cleavage of the Si–O bond by aqueous NH₂O⁻ in the SiF₃-OSiH₃ cluster model of SiO₂, 3 extra explicit H2O, [etchant] = 1 M, associative pathway
functional: LC-ωPBE-D3(BJ)/SMD//B3LYP-D4
remark: this method missed its lab check
ΔG(separated reactants → reactant complex) at 25 °C: 48.1 kJ mol⁻¹
Gibbs free energy of the first intermediate (adduct) relative to the separated reactants at 25 °C: -48.3 kJ mol⁻¹
Gibbs free energy of TS2 (Si–O bond formation with H transfer) relative to the separated reactants at 25 °C: -27.1 kJ mol⁻¹
ΔG of the second intermediate vs. separated reactants (adduct, 25 °C): -89.6 kJ mol⁻¹
Gibbs free energy of TS3 (Si-N bond cleavage) relative to the separated reactants at 25 °C: -53.1 kJ mol⁻¹
ΔG(separated reactants → adduct IM3) at 25 °C: -84.6 kJ mol⁻¹

aqueous cleavage of the Ge-Ge bond of Ge(GeH3)(OH)2-GeH3 (a cluster model of germanium) by two HF, 1 M pre-complexed etchant, +3 explicit H2O, associative route
functional: r²SCAN-D4/SMD//B3LYP-D4
remark: this method missed its lab check
ΔG(separated reactants → reactant complex) at 25 °C: 12.2 kJ mol⁻¹
ΔG(INT) vs. separated reactants (adduct, 25 °C): 44.8 kJ mol⁻¹
G(TS2) − G(separated reactants) for Ge–Ge breaking with 3 H transfers at 25 °C: 135.2 kJ mol⁻¹
product-complex free energy at 25 °C, referenced to the free reactants: -2.4 kJ mol⁻¹

the aqueous cleavage of the Si-N bond of Si(NH2)2(OH)-NHSiH3 (a cluster model of silicon nitride) by NH2OH (by its O), 3 further explicit waters, etchant at 1 mol/L, associative path
functional: LC-ωPBE-D3(BJ)/SMD//B3LYP-D4
remark: this method missed its lab check
ΔG(separated reactants → reactant complex) at 25 °C: 16.3 kJ mol⁻¹
Gibbs energy of activation Δ‡G for TS1 measured from the isolated reactants (formation of the Si-O bond, 25 °C): 55.6 kJ mol⁻¹
Gibbs free energy of the first intermediate (adduct) relative to the separated reactants at 25 °C: 15.0 kJ mol⁻¹
ΔG of the second intermediate vs. separated reactants (adduct, 25 °C): -9.1 kJ mol⁻¹
free energy at 25 °C of the third activated complex (2 hydrogen transfers) with the separated reactants taken as zero: 51.1 kJ mol⁻¹
ΔG(separated reactants → adduct IM3) at 25 °C: 24.9 kJ mol⁻¹

the aqueous cleavage of the Si-N bond of Si(NH2)3-N(SiH3)2 (a cluster model of silicon nitride) by NH2OH (by its O), 3 further explicit waters, etchant at 1 mol/L, associative path
functional: ωB97M-V/C-PCM//B3LYP-D4
remark: this method missed its lab check
ΔG(separated reactants → reactant complex) at 25 °C: 31.5 kJ mol⁻¹
Gibbs energy of activation Δ‡G for TS1 measured from the isolated reactants (formation of the Si-O bond, 25 °C): 85.5 kJ mol⁻¹
Gibbs free energy of the first intermediate (adduct) relative to the separated reactants at 25 °C: 19.0 kJ mol⁻¹
Gibbs free energy of the second transition state (H transfer) relative to the separated reactants at 25 °C: 45.1 kJ mol⁻¹
ΔG of the second intermediate vs. separated reactants (adduct, 25 °C): 44.7 kJ mol⁻¹
TS3 free energy referenced to the free reactants (Si-O bond making, 25 °C): 77.9 kJ mol⁻¹

Si(OSiH₃)₂(CH₃)–OSiH₃ + H₃PO₄·H₃O⁺ (aqueous Si–O cleavage, low-k OSG cluster model), microsolvated by 3 additional H2O, c(preassociated etchant) = 1 mol/L, direct path without an adduct
functional: ωB97M-V/SMD//B3LYP-D4
remark: this method missed its lab check
ΔG(separated reactants → reactant complex) at 25 °C: 27.4 kJ mol⁻¹
Gibbs energy at 25 °C of the activated complex (forming Si···O, breaking Si···O, transfer of 2 H) minus that of the isolated reactants: 70.8 kJ mol⁻¹
product-complex free energy at 25 °C, referenced to the free reactants: 28.6 kJ mol⁻¹

the aqueous cleavage of the Si-Si bond of Si(SiH3)2(OH)-SiH3 (a cluster model of silicon) by water (helped by F⁻), 3 further explicit waters, etchant at 1 mol/L, direct path with no adduct
functional: r²SCAN-D4/SMD//B3LYP-D4
remark: this method missed its lab check
ΔG(separated reactants → reactant complex) at 25 °C: 9.2 kJ mol⁻¹
Gibbs free energy of TS1 (Si–O formation, Si–Si cleavage and H transfer) relative to the separated reactants at 25 °C: 85.0 kJ mol⁻¹
Gibbs free energy change from the separated reactants to the bond-cleaved intermediate bearing a new group on the central atom at 25 °C: 61.5 kJ mol⁻¹
Gibbs free energy of the second transition state (H transfer) relative to the separated reactants at 25 °C: 55.4 kJ mol⁻¹
product-complex free energy at 25 °C, referenced to the free reactants: -64.5 kJ mol⁻¹

the aqueous cleavage of the Si-O bond of Si(OSiH3)(OH)2-OSiH3 (a cluster model of SiO2) by water (helped by HF), 3 further explicit waters, etchant at 1 mol/L, associative path
functional: r²SCAN-D4/SMD//B3LYP-D4
remark: this method missed its lab check
ΔG(separated reactants → reactant complex) at 25 °C: 13.1 kJ mol⁻¹
Gibbs energy of activation Δ‡G for TS1 measured from the isolated reactants (formation of the Si-O bond, 25 °C): 63.1 kJ mol⁻¹
Gibbs free energy of the first intermediate (adduct) relative to the separated reactants at 25 °C: 58.0 kJ mol⁻¹
Gibbs free energy change from the isolated reactants to the second transition state (involving 3 H transfers) at 25 °C: 77.0 kJ mol⁻¹
ΔG of the second intermediate vs. separated reactants (adduct, 25 °C): 82.7 kJ mol⁻¹
ΔG(separated reactants → adduct IM3) at 25 °C: 83.3 kJ mol⁻¹

NH₂O⁻-induced splitting of the Si–N bond of the water-solvated silicon nitride cluster Si(NH₂)₂(OH)-NHSiH₃, 3 extra explicit H2O, [etchant] = 1 M, associative pathway
functional: PBE0-D3(BJ)/SMD//B3LYP-D4
remark: this method missed its lab check
ΔG(separated reactants → reactant complex) at 25 °C: -13.1 kJ mol⁻¹
Gibbs energy of activation Δ‡G for TS1 measured from the isolated reactants (formation of the Si-O bond, 25 °C): 38.2 kJ mol⁻¹
Gibbs free energy of the first intermediate (adduct) relative to the separated reactants at 25 °C: 13.9 kJ mol⁻¹
Gibbs free energy of the second transition state (H transfer) relative to the separated reactants at 25 °C: 47.2 kJ mol⁻¹
ΔG of the second intermediate vs. separated reactants (adduct, 25 °C): 51.8 kJ mol⁻¹
product-complex free energy at 25 °C, referenced to the free reactants: -20.7 kJ mol⁻¹